r2SCAN run on Rh (Fm-3m), pulled along [100] under a steady isostatic pressure of 8 GPa, otherwise free to deform, stress and strain zeroed after pressurization (remark: run without spin, though a magnetic state lies lower at the highest stress; past the first instability in r2SCAN) finished: length of the most stretched Rh–Rh bond at 27.5% tensile strain = 2.982 Å, length of the most stretched Rh–Rh bond at 30% tensile strain = 3.016 Å, length of the most stretched Rh–Rh bond at 32.5% tensile strain = 3.051 Å, length of the most stretched Rh–Rh bond at 35% tensile strain = 3.087 Å, length of the most stretched Rh–Rh bond at 37.5% tensile strain = 3.123 Å, length of the most stretched Rh–Rh bond at 40% tensile strain = 3.159 Å